Relaxed structures from a DFT study of Cd on Ti's site in SrTiO3 (I4/mcm)

They can include metastable forms, forms that only their symmetry keeps from distorting, and reference structures, such as a clean host or a free molecule. Many lattices were held, and may come from another functional. Learned potentials proposed many of the starting structures, and made any amorphous part.

A supercell with the defect (1 Cd, 78 O, 26 Sr and 25 Ti atoms, charge -2), relaxed in r2SCAN:
130
Lattice="11.0356 -5.5178 0 8.2767 8.2767 3.913 -2.7588 2.759 11.7386" pbc="T T T"
O 8.267 -2.877 1.943
Sr 2.772 0.019 1.929
O 5.618 0.15 1.908
O 2.77 2.665 1.936
Sr 11.071 -2.752 1.963
Sr 8.304 -0.008 1.953
O 11.12 0.116 1.951
Sr 5.568 2.756 1.96
O 4.126 -1.286 3.653
O 6.856 -1.443 3.817
O 12.382 -1.448 3.839
O 9.618 -1.307 3.798
O 6.87 4.054 3.819
O 12.364 4.063 3.794
O 4.105 4.208 3.809
O 9.618 4.21 3.751
O 15.126 4.223 3.795
Ti 8.299 -2.758 3.902
Ti 5.526 -0.019 3.904
Ti 11.072 0.019 3.899
O 4.245 1.458 3.935
O 9.773 1.452 3.945
Ti 2.783 2.761 3.902
Ti 8.297 2.761 3.903
Ti 13.82 2.768 3.907
Ti 5.543 5.53 3.908
Ti 11.057 5.517 3.899
O 9.757 -4.046 3.959
O 1.485 1.317 3.966
O 7.011 1.313 3.985
O 7.014 6.81 3.969
O 9.755 6.987 4.002
O 12.499 1.294 4.103
O 15.31 1.436 4.064
Sr 11.029 -2.749 5.837
O 8.314 -2.616 5.847
O 5.501 -0.12 5.818
Sr 8.3 0.011 5.847
Sr 5.53 2.758 5.833
O 2.823 2.862 5.839
O 8.375 2.89 5.828
O 11.048 5.363 5.798
Sr 8.299 5.509 5.837
O 8.275 8.436 5.836
O 11.014 -0.131 5.864
Sr 2.763 0.042 5.858
Sr 13.829 -0.005 5.862
Sr 11.058 2.752 5.855
Sr 16.578 2.776 5.87
O 13.852 2.906 5.892
O 5.589 5.366 5.852
Sr 13.824 5.52 5.852
O 6.852 1.515 7.613
O 9.594 6.847 7.628
O 4.066 1.297 7.745
O 9.617 1.299 7.747
O 15.149 1.292 7.697
O 12.365 1.481 7.722
O 1.257 1.592 7.701
O 6.854 6.989 7.711
Ti 8.293 -2.753 7.81
Ti 5.561 0 7.832
Ti 11.058 -0.019 7.8
Ti 8.279 2.747 7.817
Ti 2.754 2.751 7.817
Ti 13.811 2.763 7.808
Ti 5.532 5.506 7.802
Ti 11.054 5.518 7.793
Ti 8.295 8.268 7.808
O 9.83 -1.49 7.911
O 7.127 -1.202 7.858
O 4.276 4.059 7.879
O 9.772 4.067 7.913
O 15.289 4.072 7.922
O 7.044 4.239 7.875
O 12.538 4.222 7.889
O 1.55 4.29 7.852
O 11.119 5.809 9.573
O 8.212 2.558 9.737
O 13.899 2.585 9.75
O 2.768 2.664 9.747
Sr 11.033 2.731 9.74
Sr 8.288 5.545 9.72
O 8.297 8.18 9.736
O 8.298 -2.862 9.762
Sr 2.805 0.035 9.798
Sr 8.318 -0.012 9.787
O 11.096 0.1 9.766
O 5.634 0.199 9.771
Sr 0.017 2.766 9.783
Sr 5.524 2.774 9.753
Sr 2.789 5.519 9.751
Sr 13.8 5.521 9.776
O 5.589 5.623 9.751
Sr 5.539 8.268 9.759
O 9.385 4.182 11.505
O 6.821 -1.48 11.627
O 9.595 -1.298 11.639
O 12.382 3.815 11.562
O 4.041 4.257 11.592
O 15.091 4.266 11.645
O 6.785 9.579 11.612
Ti 5.562 0.018 11.726
Ti 11.083 0.013 11.723
Ti 13.828 2.746 11.71
Ti -2.731 2.774 11.736
Ti 2.781 2.78 11.743
Ti 8.283 2.766 11.714
O 1.285 4.001 11.661
O 6.744 3.964 11.668
Ti 5.543 5.51 11.73
Cd 11.06 5.524 11.718
Ti 8.289 8.286 11.743
O 12.605 1.182 11.81
O 1.505 1.286 11.798
O 4.256 1.472 11.768
O 9.798 1.462 11.769
O 7.057 6.773 11.795
O 4.327 6.985 11.8
O 7.02 1.236 11.878
O 12.772 6.833 11.894
O 9.771 7.251 11.85
Sr 11.08 2.727 13.679
O 13.841 2.856 13.688
O 5.539 5.383 13.664
Sr 8.317 5.51 13.678
Sr 13.824 5.49 13.724
Sr 5.545 8.288 13.683
O 8.248 8.468 13.677
O 11.057 5.241 13.858
